Calculated properties

Within DFT-r2SCAN, Ti₄AlGe₆Si [I4̄m2] is found to have a PDOS(EF) of titanium 3d orbitals per eV per atom of Ti of 0.50, a PDOS(EF) of aluminum 3p orbitals per eV per atom of Al of 0.059, a PDOS(EF) of germanium 4s orbitals per eV per atom of Ge of 0.004, a PDOS(EF) of germanium 4p orbitals per eV per atom of Ge of 0.066 and a PDOS(EF) of silicon 3p orbitals per eV per atom of Si of 0.094.